Calculations on ordered Sc0.4In0.4Al0.2N (R3m, rhombohedral) with PBEsol yield a volume of 11.2 Å³/atom.